DFT results

* bismuth tribromide (BiBr₃) [P2₁/c], 2D sheet, N = 2 layers: rev-vdW-DF2 electron affinity (EA) 4.46 eV
* (101) AlIn₂Te₄ surface [I4̄2m], film thickness 17.0 Å: TM average DOS within approximately ±0.2 eV of the Fermi level 0.318 states/eV per atom